TASK on r2SCAN geometries predicts that P-doped β-Ga2O3 (C2/m, 1.67% of Ga sites substituted, 6.3×10²⁰ cm⁻³) (periodic neutral impurity centers of C1h symmetry, 4 O in the first coordination shell, pristine r2SCAN lattice vectors, non-SOC calculation) (remark: not checked against measurements) has a scattering potential of the dopant for conduction electrons (product of cell volume and r.m.s. matrix element, wave vector change 0.56 Å⁻¹, 0.92 eV from the band edge) of 8 eV Å³. r²SCAN predicts that tungsten-doped Zn2SnO4 (P4122) (W on 3.12% of Zn sites, 7.7 × 10²⁰ W atoms per cm³) (periodic neutral impurity centers of point group 2, first coordination shell of 6 O, pristine r2SCAN lattice vectors, non-SOC calculation) (remark: not checked against measurements) has a scattering potential of the dopant for conduction electrons (product of cell volume and r.m.s. matrix element, wave vector change 0.63 Å⁻¹, 1.11 eV from the band edge) of 18 eV Å³. r²SCAN gives indium-doped Zn2SnO4 (P4122) (In on 3.12% of Zn sites, 7.7 × 10²⁰ In atoms per cm³) (periodic neutral impurity centers of point group 2, first coordination shell of 6 O, pristine r2SCAN lattice vectors, non-SOC calculation) (remark: not checked against measurements; another form is close in energy, and other methods may prefer it) a scattering potential of the dopant for conduction electrons (product of cell volume and r.m.s. matrix element, wave vector change 0.63 Å⁻¹, 1.11 eV from the band edge) of 62 eV Å³. r2SCAN on r2SCAN+rVV10 geometries predicts that Se-doped 2H-MoTe2 (P63/mmc) with 2.08% of Te sites substituted (5.4×10²⁰ cm⁻³) (layered bulk, periodic dopants (q = 0), undoped r2SCAN+rVV10 cell, w/o SOC) (remark: not checked against measurements) has a scattering potential of the dopant for conduction electrons (product of cell volume and r.m.s. matrix element, wave vector change 0.59 Å⁻¹, 0.02 eV from the band edge) of 4 eV Å³.